Calculated properties

Within r2SCAN meta-GGA, L10 VIr (+1.8% shear strain between [110] and [001]) is found to have a min. optical phonon freq. at Γ (imag. as negative) of 172.5 cm⁻¹.
Rb2Sc2F4Br3Cl (I4mm) (-4.5% biaxial strain in the (001) plane) was studied in r2SCAN meta-GGA, where its static εr equals 8.
Within DFT (PBEsol), PbZn4S4Te (R3m) (remark: without LO-TO splitting) is found to have a highest-frequency Γ mode without LO–TO splitting of 323 cm⁻¹.
Within SevenNet-l3i5 (machine-learned potential), Na3Ta2NbO9 (Cmmm) is found to have a min. optical phonon freq. at Γ (imag. as negative) of -126.7 cm⁻¹.
Within mBEEF, V2IrC (R-3m) is found to have an average DOS within approximately ±0.2 eV of the Fermi level of 0.687 states/eV per atom and a ⟨vF⟩ of 3.574 10⁵ m/s.
Within SevenNet-0 (machine-learned potential), BaSrZnTeO6 (F-43m) is found to have a mean atomic volume of 14 Å^3/atom.
Within DFT (PBEsol), Cu2STe (P-4m2) is found to have a ρ(300 K) of 24 micro-ohm cm.
In3Al2P4N (Imm2) was studied in PET-OMAD-S (machine-learned potential), where its θD^el equals 353.2 K.
Within HSE06 hybrid DFT, CoCuAl2 (P4/mmm) (on the lattice of TiCuAl2) is found to have an average DOS within approximately ±0.2 eV of the Fermi level of 0.312 states/eV per atom, a near-EF spin polarization of -36.66 % and a largest atomic spin magnetic moment of 1.501 μB.
HgZnO2 (R3m) was studied in r²SCAN+D3(BJ)-ATM, where its E_form equals -0.9 eV/atom.
Within optB88-vdW, hafnium ditelluride (HfTe2) (P63mc) (-2% biaxial strain in the (0001) plane) is found to have a mean atomic volume of 31 Å^3/atom.
Within rev-vdW-DF2, PtSSe (P3m1) is found to have a mean atomic volume of 20 Å^3/atom.
Within r²SCAN+D3(BJ)-ATM, TaW6 (R-3m) is found to have an average DOS within approximately ±0.2 eV of the Fermi level of 0.358 states/eV per atom.
Within r²SCAN+SOC, LiAlSnS4 (I-4) is found to have a mean atomic volume of 23 Å^3/atom.
MnHgSeTe (P3m1) was studied in PET-OMat-S (machine-learned potential) (remark: not the ground state; without LO-TO splitting), where its highest-frequency Γ mode without LO–TO splitting equals 208 cm⁻¹.
SrMg2Pb2 (I4/mmm) was studied in HISS, where its min. optical phonon freq. at Γ (imag. as negative) equals 40.11 cm⁻¹.